Simulation summary

crystal  space group  system  theory  remark  result
Cs₄BiB₃N₆  Im3̄m, cubic  -  r²SCAN  the magnetic order is undecided  site magnetic moment (max.) 0.18 μB; saturation magnetisation μ_0M_s 0.08 T; spin polarization ratio at the Fermi energy (absolute value) 100 %; energy by which FM order is favored over the best competing order 1 meV per magnetic atom
Cs₂CuNbS₄(010) surface  Imm2, orthorhombic  -  r²SCAN  -  surface energy 0.17 J/m2
TaVGe₂  C2/m, monoclinic  -  r²SCAN  -  site magnetic moment (max.) 0.91 μB; saturation magnetisation μ_0M_s 0.00 T; spin polarization ratio at the Fermi energy (absolute value) 0.00 %; energy by which FM order is favored over the best competing order -21 meV per magnetic atom
Pb₂TiO₅  Pnma, orthorhombic  -  r²SCAN+rVV10  -  calculated density 7.88 g cm⁻³; energy relative to competing phases 75 meV per atom; cohesive energy 5.11 eV per atom
Ni₂O(SO₄)  I4₁/amd, tetragonal  -  r²SCAN+U  -  calculated density 4.36 g cm⁻³; energy relative to competing phases 73 meV per atom
ZrNb3Mn8  Cm  (112) surface  r²SCAN  -  surface energy 2.35 J/m2
BaSrAu₂As₂(211) surface  Pnnm, orthorhombic  -  r²SCAN+rVV10  -  surface energy 0.79 J/m2
In2AlTe3  C2/m  light: sun, lifetime: 1, gap: HSE06, bands: semilocal  AMSET (on r²SCAN's bands)  -  electron mobility in the cell 162.6 cm²/(V s); hole drift mobility in the PV cell 74.2 cm²/(V s)
In33As28S7  R3  -  r²SCAN+rVV10  -  K_0 49 GPa
Sr₅GeP₂  P2₁2₁2₁, orthorhombic  -  r²SCAN  -  total magnetic moment per atom 0.00 μB/atom
Si3O6Br  C2/m  start: HSE06  G₀W₀@HSE06  -  minimum direct energy gap E_g from HSE06-based G₀W₀ 5.78 eV; difference between the lowest direct and fundamental band gaps (E_dir − E_g) from G₀W₀ on top of HSE06 0.00 eV
CaZn₃S₄  I4̄2m, tetragonal  -  r²SCAN  -  heat of formation -1.22 eV per atom
Li2Sc2TiGa2H4  I4/mmm  -  r²SCAN  -  V/N 12.1 Å3/atom
Cs₃SI  Pnma, orthorhombic  -  r²SCAN  -  V/N 55.0 Å3/atom
V₆Sn₂C(101̄0) surface  P3̄m1, trigonal  -  GGA-PBEsol  -  work function φ 4.42 eV
Zn3InN3  Pmn21  -  r²SCAN  -  total magnetic moment per atom 0.00 μB/atom
Ni₅Pt₂(111) surface  C2/m, monoclinic  -  r²SCAN  -  work function φ 4.66 eV
TiW₄Si₃(101) surface  I4/mcm, tetragonal  -  r²SCAN  -  surface energy 2.32 J/m2
SrZr₂VN₅  Imm2, orthorhombic  -  r²SCAN  -  total magnetic moment per atom 0.00 μB/atom
LuFe₂CrO₆  P1, triclinic  -  r²SCAN+U  -  modulus of rigidity (G) 91 GPa; tensile modulus 238 GPa
BaMg₂Sb₂(011̄1) surface  P3̄m1, trigonal  -  r²SCAN+rVV10  -  surface energy 0.50 J/m2
Nd2Tb4O8(O2)  Cm  -  r²SCAN  -  heat of formation -3.53 eV per atom
Al₂HfS₅  Cmc2₁, orthorhombic  -  r²SCAN+rVV10  -  total magnetic moment per atom 0.00 μB/atom
BaMnNbO₅  P1̄, triclinic  -  r²SCAN+U  -  total magnetic moment per atom 0.00 μB/atom